Calculated properties

Formula	Symmetry	Theory	m_h* (∥ c) [m0]	Hole effective mass along the b axis [m0]
Cs3Rb2TlBr6	C2/m	r²SCAN+rVV10	2.5	2.6